According to r2SCAN, FeGa3 in P42/mnm, no. 136 has a magnetization M of 0.00 μ_B/atom.